1. MoW₃S₄Te₄, two-dimensional crystal: PBE formation energy -0.4 eV per atom